DFT results

## clean Si(001)-2×1, reaction Si3H8(g) → Si3H7* + H* (dissociative adsorption) at facing atoms of two dimer rows (bare Si and bare Si), 2.36 nm² cell
HSE06-D3(BJ)//r²SCAN+rVV10 results
remark: not checked against measurements
ΔE_ads before reaction (negative if bound): -1.03 eV
reaction energy with the separated reactants as the zero of energy, to the product: -2.46 eV

## Ge(110), with one H on each top Ge atom, etch step (*Ge)(*GeH)2GeCl + HCl(g) → (*GeH)2GeCl2 + *GeH (HCl breaking the Ge-Ge back bond), 1.36 nm² cell
r²SCAN+rVV10 results
remark: not checked against measurements
energy of adsorption before reaction (negative = favourable): -0.22 eV
product energy minus the sum of the isolated reactant energies: -0.10 eV

## otherwise H-terminated AlN(0001), reaction GaCl(g) + NH2* → NH(GaHCl)* (insertion in a surface bond) at a surface Al atom, H on three top atoms in four, a neighbouring Al bears H, 1.00 nm² cell
HSE06-D3(BJ)//r²SCAN+rVV10 results
remark: not checked against measurements; the surface rearranged as it relaxed
ΔE_ads before reaction (negative if bound): -2.46 eV

## hydroxylated rutile SnO2(110), with 4.7 terminal OH and 4.7 bridging OH per nm², reaction O-H* + Sn(OtBu)4 → O-Sn(OtBu)3* + tBuOH (first ligand exchange), 1.29 nm² cell
HSE06-D3(BJ)//r²SCAN+rVV10 results
remark: not checked against measurements; crowded by its periodic images; sensitive to the slab's thickness
ΔE_ads before reaction (negative if bound): -1.25 eV

## F/NH-terminated β-Si3N4(0001) (6.0 F/nm², 6.0 NH/nm²), etch step (*N)SiF3 + COF2(g) → *N(COF) + SiF4(g) (COF2 breaking the last Si-N back bond; once the site has reacted with 2 HF), 1.50 nm² cell
HSE06-D3(BJ)//r²SCAN+rVV10 with a ωB97M-V cluster correction results
remark: not checked against measurements
energy of adsorption before reaction (negative = favourable): -0.34 eV
E_rxn (non-interacting products minus non-interacting reactants): -0.76 eV
final-state energy relative to the separated reactants (products still adsorbed): -1.09 eV

## bare InAs(110), etch step *InCl + HCl(g) → *InCl-Cl + H (on 1 As), where Cl is shared with In (HCl splitting its H-Cl bond; once the site has reacted with 1 HCl), 1.57 nm² cell
rev-vdW-DF2//r²SCAN+rVV10 results
remark: not checked against measurements
energy of adsorption before reaction (negative = favourable): -0.68 eV
product energy minus the sum of the isolated reactant energies: -0.42 eV

## bare monoclinic HfO2(-111), reaction SiMe3(NHSiMe3) → SiMe3* + NHSiMe3* (dissociative adsorption), 1.31 nm² cell
r²SCAN+rVV10 results
remark: not checked against measurements
pre-reaction adsorption energy (negative = energetically favorable): -1.55 eV
E_rxn of the product vs. separated reactants: -2.29 eV

## chlorinated α-Al2O3(0001) with 5.1 on-top Cl and 5.1 bridging OH per nm², reaction O-H* + SiH3(NiPr2) → O-SiH3* + HNiPr2 (first ligand exchange), 1.37 nm² cell
ωB97M-V//r²SCAN+rVV10 results
remark: not checked against measurements
ΔE_ads before reaction (negative if bound): -0.40 eV
reaction energy with both reactants and products at infinite separation: 0.37 eV
best-site reaction energy including product desorption, from separated reactants to separated products (best of the sites found): 0.26 eV